DFT results

Within r²SCAN+rVV10//rev-vdW-DF2, CH2CNH adsorbed on Hf/N-terminated HfN(100) (remark: the same calculation in rev-vdW-DF2 missed its lab check) is found to have an energy of adsorption (negative = exothermic) of -3.03 eV and an energy of formation from CH4(g), NH3(g) and H2(g) of 1.75 eV. NMe3 adsorbed on Si0.5Ge0.5(100)-(2×1), with one H on each dimer atom (coverage 0.82 per nm², intact) was studied in ωB97M-V//r²SCAN+rVV10 (remark: not checked against measurements; one random arrangement of the alloy), where its adsorption energy, defined as E(adsorbate/surface) − E(surface) − E(free adsorbate) equals -0.35 eV. Si2H6 adsorbate on non-crystalline Al2O3 with an areal density of 7.2 OH groups per nm² (coverage 0.90 per nm², intact) was studied in rev-vdW-DF2//r²SCAN+rVV10 (remark: not checked against measurements; one small patch, and a learned potential made the glass; the surface is metastable, as it has a lower form), where its adsorption energy, defined as E(adsorbate/surface) − E(surface) − E(free adsorbate) equals -0.55 eV. Within RPA@PBEsol//r²SCAN+rVV10, HF adsorbed on Si(100)-(2×1), with one NH2 and one H on each dimer, and every NH2 on the same side of the row (coverage 0.85 per nm², intact) (remark: not checked against measurements) is found to have an adsorption energy, defined as E(adsorbate/surface) − E(surface) − E(free adsorbate) of -0.60 eV. BCl3 adsorbed on α-cristobalite SiO2(101) with 2.4 –OSi(CH3)3 and 2.4 –OH per nm² (coverage 0.61 per nm², intact) was studied in RPA+rSE@PBEsol//r²SCAN+rVV10 (remark: not checked against measurements; distant slab atoms move, so it may depend on the cell's size; one of several forms of this termination; at best metastable, as a reacted form is lower in r2SCAN+rVV10), where its adsorption energy, defined as E(adsorbate/surface) − E(surface) − E(free adsorbate) equals -0.48 eV. Within RPBE//rev-vdW-DF2, SiClF3* on Si-terminated TaSi2(10-12) (remark: the same calculation in rev-vdW-DF2 missed its lab check) is found to have an energy of adsorption (negative = exothermic) of 0.11 eV and a formation energy with HF(g), SiH4(g), HCl(g) and H2(g) as reference species of -4.05 eV. CH3CHCH2 on the Si-terminated IrSi(011) surface (axes b < a < c) was studied in r²SCAN+rVV10//rev-vdW-DF2 (remark: the same calculation in rev-vdW-DF2 missed its lab check), where its energy of adsorption (negative = exothermic) equals -1.44 eV and its formation energy relative to CH4(g) and H2(g) equals 1.73 eV. Within r²SCAN+rVV10, C5Me5H adsorbed on bare Cu(111) (coverage 1.14 per nm², intact) (remark: this method missed its lab check) is found to have an adsorption energy, defined as E(adsorbate/surface) − E(surface) − E(free adsorbate) of -1.21 eV. Within optB88-vdW//rev-vdW-DF2, C2H6 adsorbed on Si/Ti-terminated Ti5Si3(0001) (remark: the same calculation in rev-vdW-DF2 missed its lab check; the program warned about an electronic state) is found to have an energy of adsorption (negative = exothermic) of -0.40 eV and a formation energy relative to CH4(g) and H2(g) of 0.32 eV. tBuCOOH adsorbed on bare Ru(0001) (coverage 0.99 per nm², intact) was studied in r²SCAN+rVV10 (remark: this method missed its lab check), where its adsorption energy, defined as E(adsorbate/surface) − E(surface) − E(free adsorbate) equals -1.27 eV. CH3 adsorbed on the Ir(111) surface precovered with 5.8 × 10^14 CH3C/cm² (1.03 nm² cell) was studied in rev-vdW-DF2 (remark: this method missed its lab check on clean surfaces), where its energy of adsorption (negative = exothermic) equals -2.11 eV and its shift in adsorption energy vs. the clean surface (positive if weaker) equals 0.12 eV. C2H2 adsorbed on Si-terminated CoSi2(111) was studied in optB88-vdW//rev-vdW-DF2 (remark: the same calculation in rev-vdW-DF2 missed its lab check), where its energy of adsorption (negative = exothermic) equals -2.39 eV and its formation energy relative to CH4(g) and H2(g) equals 2.04 eV.